orthorhombic SiS2, +5.4% shear strain between [100] and [010] | r2SCAN+D3(BJ) | mean distance to the nearest neighbour 2.128 Å | shortest distance from Si to its first shell of neighbours 2.128 Å | longest distance from Si to its first shell of neighbours 2.129 Å
Ag2ZnSiS4 (space group Pmn21), +1% biaxial strain in the (001) plane | r2SCAN | energy relative to the unstrained cell 1.407 meV/atom | mean in-plane stress, positive in tension 1.077 GPa
magnesium tin bismuth arsenide MgSn2BiAs (space group Cmc2_1, #36) | PBEsol (remark: doubtful: the cell and its end members may not have kept one structure) | energy of mixing from MgSn2As2 and MgSn2Bi2 in the Cmc21 structure 16.33 meV/atom
Hg5SSe3Te (space group R3m, #160) | LDA | volume 28.6 Å³/atom